DFT results

Task: estimate the harmonic transition-state theory on rev-vdW-DF2 result for the reaction SiOH* → OH* + Si* on Si-terminated tetragonal MoSi2(112) (remark: this method missed its lab check on barriers; the surface itself rearranges).
Answer: log10 of the forward rate constant in s⁻¹ (200 °C) 6.0, log10 of the forward rate constant in s⁻¹ (300 °C) 7.1 and log10 of the forward rate constant in s⁻¹ (400 °C) 7.9

Q: What does PBEsol ΔSCF on r2SCAN+rVV10 geometries give for an O atom (bonded to Ru, and to Si of the surface) of intact adsorbed RuO4 on amorphous Si3N4 with 4.3 NH2 and 4.3 NH per nm² (coverage 0.86 per nm²) (remark: not checked against measurements; one small patch, and a learned potential made the glass; the surface is metastable, as it has a lower form; a bond of the surface opens; less sure, as electrons probably drifted into a level that the hole pulls down)?
A: The core-level O 1s binding-energy shift (relative to O bonded to Ru in gaseous RuO4) is -4.71 eV.

Q: What does DFT (r2SCAN) give for an In atom (neighbours O at 2.15, 2.15, 2.16, 2.19, 2.25 and 2.27 Å; nearest metal Ga at 3.24 Å; 3.62 Å from the defect) at an O vacancy holding one H (charge 0; as H on metal; the missing O was bonded to 3 In and 1 Ga; nearest metals In at 1.6 Å, Ga at 2.2 Å, In at 2.3 Å, In at 3.3 Å and Ga at 3.6 Å) in amorphous ternary oxide containing indium and gallium in a mole ratio of 1 to 1 (remark: not checked against measurements; a learned potential made the glass; this method's Ga and In couplings were 30 to 70% too small in two measured radicals; the isotropic part lacks core polarization; this form is never the stable one in HSE06)?
A: The isotropic ¹¹⁵In hyperfine coupling is 36.0 MHz, the principal ¹¹⁵In hyperfine value (smallest in size) is 33.9 MHz, the principal ¹¹⁵In hyperfine value (middle in size) is 34.0 MHz and the principal ¹¹⁵In hyperfine value (largest in size) is 40.1 MHz.

Task: estimate the r2SCAN on r2SCAN+rVV10 geometries result for a free-standing α-Al2O3(10-10) slab (corundum, R-3c) with 12 cation layers (reference cell for hkl: 4.8 × 4.8 × 13.0 Å, adsorbate loading per face: 6 H2O per 62 Å²) (remark: not checked against measurements; sensitive to the arrangement of H).
Answer: magnitude of the difference between its faces' vacuum levels 0.00 eV

Q: What does DLPNO-CCSD(T)/CBS//B3LYP-D4 plus ωB97M-V/SMD solvation give for the wet-etch step in which aqueous H2O2 breaks the Si-O bond of the SiO2 cluster model Si(OH)2F-OSiH3 while keeping its own O-O bond (3 added explicit waters, c(etchant) = 1 mol/L, along the associative path) (remark: this method missed its lab check)?
A: The Gibbs energy barrier at 25 °C (largest rise from the reactants or any minimum reached first) is 90.2 kJ/mol and the log10 of the Eyring rate per bond in s⁻¹ (25 °C, 1 mol/L of etchant) is -3.0.

Q: What does RPBE give for O at the fcc Al Σ5 (310)[001] symmetric tilt GB (areal solute density 1/1.01 nm⁻²) (remark: the same calculation in r2SCAN missed its lab check)?
A: The segregation energy from an interstitial site in bulk Al (negative if bound) (most stable site) is -0.13 eV.

Q: What does harmonic transition-state theory on rev-vdW-DF2 give for AlClI2(ads) → AlI2(ads) + Cl(ads) on NiAl(110) with mixed Al/Ni termination (remark: this method missed its lab check on barriers)?
A: The log10 of the backward rate constant in s⁻¹ (300 °C, per site at unit coverages) is 11.4 and the log10 of the reaction probability per collision from the gas (300 °C) is 0.0.

Q: What does r2SCAN+rVV10 give for the etch step *MoO2 + *O → MoO3(g) (the Mo is an adatom, and takes O from the terrace) on Mo(110) with 3.6×10¹⁴ cm⁻² O adsorbed on the terrace (1.12 nm² slab cell) (remark: not checked against measurements; a lower path may exist)?
A: The activation barrier is 1.40 eV, the reverse barrier (from an intermediate) is 0.42 eV and the overall barrier (largest rise from any state to a later one, desorption included) is 7.55 eV.